First-principles data

Crystal; Case; Method; Remark; Impurity-induced excess boundary resistance (resistance × area) [fΩ m²]; Area-normalized resistance [fΩ m²]; Average electron reflection coefficient [%]; Ballistic Landauer conductance per unit area [×10¹⁵ S/m²]
Ta substituting for Al at the Σ5 (310)[001] symmetric tilt grain boundary in θ-CuAl2; solute concentration per unit boundary area: 2.2 nm⁻²; LAK + Landauer transport; "the same calculation in r2SCAN missed its lab check on pure metals' clean boundaries; may include another fault beside the boundary; may not be converged"; 0.362; 0.886; 44.6; 0.5032